Simulation summary

LiMoO2 [R-3m] | r²SCAN+U, at 300 K with vibrations | r2SCAN+U volume at 300 K including vibrational effects 10.36 Å³/atom
FeAlTiO5 [Cmc21] | r²SCAN+U, at 300 K with vibrations | r2SCAN+U volume at 300 K including vibrational effects 10.91 Å³/atom
ilmenite-type NiMnO₃ [R-3, No. 148] | r²SCAN+U, at 300 K with vibrations | r2SCAN+U volume at 300 K including vibrational effects 9.58 Å³/atom
monoclinic Li₂VO₃ [C2/m, No. 12] | r²SCAN+U, at 300 K with vibrations | r2SCAN+U volume at 300 K including vibrational effects 8.76 Å³/atom
rhombohedral MgNiO₂ [R-3m, No. 166] | r²SCAN+U, at 300 K with vibrations | r2SCAN+U volume at 300 K including vibrational effects 9.35 Å³/atom